monoclinic Ba5 S6 Sr1 [C2/m] | HSE06 hybrid DFT | calculated minimum direct band gap: 3.30 eV | calculated Eg^SOC: 3.10 eV
cubic As2 Sr4 Te1 [Fd-3m] | HSE06 hybrid DFT | calculated minimum direct band gap: 1.87 eV | calculated Eg^SOC: 1.82 eV | calculated Eg^dir (with SOC): 1.82 eV
monoclinic Br8 Na1 Pb2 Sb1 [P2/m] | HSE06 hybrid DFT | calculated minimum direct band gap: 3.03 eV | calculated Eg^SOC: 2.16 eV | calculated Eg^dir (with SOC): 2.66 eV
trigonal Ag1 As2 O8 Ta1 [P-3m1] | HSE06 hybrid DFT | calculated minimum direct band gap: 4.89 eV | calculated Eg^SOC: 4.50 eV | calculated Eg^dir (with SOC): 4.74 eV
orthorhombic In1 Sb1 Se5 Sr2 [Cmc21] | HSE06 hybrid DFT | calculated minimum direct band gap: 1.94 eV | calculated Eg^SOC: 1.45 eV | calculated Eg^dir (with SOC): 1.89 eV
hexagonal Ba3 Hf1 O9 Ru2 [P63/mmc] | HSE06 hybrid DFT | calculated minimum direct band gap: 1.12 eV
Ag2In2SiS6 [Cc] | HSE06 hybrid DFT | calculated minimum direct band gap: 2.12 eV | calculated Eg^SOC: 2.11 eV; vs experiment: band gap 2.0 eV (monoclinic), optical gap 2.06 eV (single crystal, 200 K)
orthorhombic Cr1 O8 Ru1 Sr4 [Cmmm] | r²SCAN+U | calculated minimum direct band gap: 0.92 eV
triclinic Al1 Mg3 Mo5 Na1 O20 [P-1] | HSE06 hybrid DFT | calculated minimum direct band gap: 5.18 eV | calculated Eg^SOC: 5.18 eV
Cs2TlInBr6 [P21/c] | r²SCAN+rVV10 | calculated minimum direct band gap: 2.75 eV | calculated Eg^SOC: 2.07 eV
monoclinic Ni2 Np1 S4 Tl2 [C2/m] | HSE06 hybrid DFT | calculated minimum direct band gap: 1.76 eV
Ba4SrTe5 [R-3m] | HSE06 hybrid DFT | calculated minimum direct band gap: 2.77 eV | calculated Eg^SOC: 2.00 eV | calculated Eg^dir (with SOC): 2.49 eV
Mg(VO)4(PO4)4 [P1] | HSE06 hybrid DFT | calculated minimum direct band gap: 2.02 eV
BaMnCl6 [C2/c] | HSE06 hybrid DFT | calculated minimum direct band gap: 1.96 eV
orthorhombic K3 Nb1 S2 Te2 [Fmm2] | HSE06 hybrid DFT | calculated minimum direct band gap: 2.04 eV | calculated Eg^SOC: 1.97 eV | calculated Eg^dir (with SOC): 1.97 eV
triclinic C17H13F3O2S [P-1] | HSE06 hybrid DFT | calculated minimum direct band gap: 3.55 eV | calculated Eg^SOC: 3.50 eV
Rb6H5I [C2/m] | r²SCAN+rVV10 | calculated minimum direct band gap: 3.86 eV | calculated Eg^SOC: 3.82 eV
monoclinic Cu1 Ge1 O5 Sb1 [C2/c] | HSE06 hybrid DFT | calculated minimum direct band gap: 0.86 eV | calculated Eg^SOC: 0.71 eV | calculated Eg^dir (with SOC): 0.86 eV
tetragonal Ga2 Ir1 Mn2 Rh1 Ti2 [P-4m2] | r2SCAN meta-GGA | calculated minimum direct band gap: 0.18 eV | calculated Eg^SOC: 0.13 eV
monoclinic C4 Cl2 Cs2 N4 Pt1 [C2/c] | HSE06 hybrid DFT | calculated minimum direct band gap: 4.20 eV | calculated Eg^SOC: 4.12 eV | calculated Eg^dir (with SOC): 4.17 eV
tetragonal Ba2 S3 [I41md] | HSE06 hybrid DFT | calculated minimum direct band gap: 2.57 eV | calculated Eg^SOC: 2.57 eV
trigonal Cl6 Pb1 Tl1 V1 [P312] | r²SCAN+U+rVV10 | calculated minimum direct band gap: 1.18 eV | calculated Eg^SOC: 1.13 eV
Cs7Ca4(N3)15 [P-1] | HSE06 hybrid DFT | calculated minimum direct band gap: 5.33 eV | calculated Eg^SOC: 5.29 eV
orthorhombic Cd1 Co1 O4 Sn1 [Imma] | HSE06 hybrid DFT | calculated minimum direct band gap: 1.88 eV | calculated Eg^SOC: 1.85 eV
rhombohedral Li3 S8 Tm3 Zr1 [R-3m] | HSE06 hybrid DFT (remark: 4f levels left out) | calculated minimum direct band gap: 2.54 eV
monoclinic Cu2 Lu1 O4 [C2/c] | HSE06 hybrid DFT | calculated minimum direct band gap: 1.88 eV
triclinic C15H10F6S2 [P-1] | HSE06 hybrid DFT | calculated minimum direct band gap: 3.67 eV | calculated Eg^SOC: 3.67 eV
monoclinic Fe1 Ir1 Na2 O6 [Cm] | HSE06 hybrid DFT | calculated minimum direct band gap: 0.66 eV
monoclinic La1 S4 Tl5 [C2/m] | r²SCAN+rVV10 | calculated minimum direct band gap: 1.67 eV | calculated Eg^SOC: 0.65 eV
tetragonal Cu2 La1 O2 Pr1 S2 [P4mm] | HSE06 hybrid DFT (remark: 4f levels left out) | calculated minimum direct band gap: 2.91 eV
triclinic C10H8Cl2N2OSV [P-1] | HSE06 hybrid DFT | calculated minimum direct band gap: 3.44 eV
Cs2TeF6 [P-3m1] | HSE06 hybrid DFT | calculated minimum direct band gap: 5.21 eV | calculated Eg^SOC: 4.94 eV | calculated Eg^dir (with SOC): 5.03 eV